First-principles data

## Hf3RhCu2 (space group P4/mmm)
DFT-PBEsol results
cell volume per atom: 16.5 A^3/atom

## CdIn$_{2}$O$_{6}$Zn$_{2}$ (space group R3m, no. 160), at 10 GPa
DFT-r2SCAN results
cell volume per atom: 12.6 A^3/atom